Simulation summary

r²SCAN+rVV10 run on P-4m2 AlInP2(112) [zincblende (110)] on P-3m1 ZrSe2(0001), fit 2 finished: work per unit area to separate the interface into two free surfaces = 0.233 J/m², smallest cross-interface atomic separation = 3.16 angstrom, interface dipole = -0.0843 eV
r²SCAN+rVV10 run on R-3m BaGeF6(01-12) on P3_121 Se(10-10) finished: work per unit area to separate the interface into two free surfaces = 0.259 J/m², smallest cross-interface atomic separation = 2.84 angstrom, interface dipole = 0.165 eV
r²SCAN+rVV10 run on P6_3/mmc Mg(0001) on Fm-3m Na2Se(110), fit 3 (remark: this method failed a lab check: work of separation) finished: work per unit area to separate the interface into two free surfaces = 0.474 J/m²
r²SCAN+rVV10 run on P6_3/mmc K3As(0001) on R-3 MgPSe3(0001) finished: work per unit area to separate the interface into two free surfaces = 0.458 J/m², smallest cross-interface atomic separation = 3.24 angstrom, interface dipole = -2.65 eV
r²SCAN+rVV10 run on CaWO4(001) (scheelite structure)/Ir(111) interface (remark: this method failed a lab check: a work of adhesion's change between two substrates) finished: reversible work per unit area to separate the interface into two free surfaces = 0.660 J/m², adhesion work (no more than twice the surface energy of the metal) = 0.655 J/m², contact angle = 141 deg
r²SCAN+rVV10 run on Cmc2_1 Gd3GaO6(110) on Pna2_1 MgSiN2(010) finished: work per unit area to separate the interface into two free surfaces = 1.90 J/m², smallest cross-interface atomic separation = 1.67 angstrom, interface dipole = -1.22 eV
r²SCAN+rVV10 run on P63/mmc WSe2(0001) on F-43m BN(110) finished: work per unit area to separate the interface into two free surfaces = 0.341 J/m², smallest cross-interface atomic separation = 3.27 angstrom, interface dipole = 0.0914 eV
r²SCAN+rVV10 run on R-3c Ba3W2O9(01-12) on F-43m InP(110) finished: work per unit area to separate the interface into two free surfaces = 0.611 J/m², smallest cross-interface atomic separation = 2.31 angstrom, interface dipole = -1.31 eV
r²SCAN+rVV10 run on Pnma MoO3(100) on R-3m CaGa2As2(10-14) finished: work per unit area to separate the interface into two free surfaces = 0.905 J/m², smallest cross-interface atomic separation = 1.96 angstrom, interface dipole = 2.61 eV
r²SCAN+rVV10 run on Pbcn MgNb2O6(100) on Cmcm Ta3N5(110) finished: work per unit area to separate the interface into two free surfaces = 1.47 J/m², smallest cross-interface atomic separation = 2.11 angstrom, interface dipole = -1.51 eV
r²SCAN+rVV10 run on P6_3/mmc Be(10-10) on Pnma TiSi(210) finished: work per unit area to separate the interface into two free surfaces = 2.64 J/m², smallest cross-interface atomic separation = 2.08 angstrom, work function difference (Be minus TiSi) = -0.0200 eV
r²SCAN+rVV10 run on Cmcm BaPdS2(110) on P-3m1 MgI2(0001) finished: work per unit area to separate the interface into two free surfaces = 0.225 J/m², smallest cross-interface atomic separation = 3.55 angstrom, interface dipole = 0.0297 eV